Computed values

| compound | symmetry | method | result |
|---|---|---|---|
| Cu2SeSO8 | Amm2 | PBE+U | net magnetic moment 0.17 μB per atom |
| ZrHf2O6 | P-3m1 | DFT (PBE) | volume 11.0 Å³ per atom |